With r²SCAN+rVV10, we obtain for Ba2Mg2CuP3 in P6_3/mmc a density of 4.12 g/cm³, an energy above competing phases of 8 meV/atom and a cohesive energy of 3.89 eV/atom.
Calculations on β-copper tetraborate with r²SCAN+U yield a density of 4.07 g/cm³ and an energy above competing phases of 22 meV/atom.
With r²SCAN+rVV10, we obtain for YAgTe2 in P-42_1m a density of 6.40 g/cm³, an energy above competing phases of 2 meV/atom and a cohesive energy of 4.21 eV/atom. When it is measured, the density is 6.45 g/cm³ (tetragonal, AgGdTe2 type, X-ray).
With r2SCAN, we obtain for Tm6RuO12 in R-3 a density of 8.96 g/cm³, an energy above competing phases of 5 meV/atom and a states at Fermi level of 0.16 per eV per atom.